Simulation summary

CuInS<sub>2</sub>(101) grown on AgAlS<sub>2</sub>(101), coincidence cell 2 by r2SCAN+rVV10 (remark: this method missed its lab check) → valence offset (film less substrate) 0.96 eV, conduction offset (film less substrate) -1.21 eV
I-42d CdGeAs2(110) on I-42d CdSnP2(110) by r2SCAN+rVV10 (remark: not checked against measurements) → valence offset (film less substrate) 0.32 eV, conduction offset (film less substrate) -0.39 eV
BiGaO<sub>3</sub>(010) grown on rhombohedral MoS<sub>2</sub>(0001) by r2SCAN+rVV10 with HSE06 band edges → valence offset (film less substrate) 0.23 eV, conduction offset (film less substrate) 1.76 eV
AgInSe<sub>2</sub>(101) grown on AgAlTe<sub>2</sub>(101), coincidence cell 2 by HSE06 (remark: not checked against measurements) → valence offset (film less substrate) -0.41 eV, conduction offset (film less substrate) -1.49 eV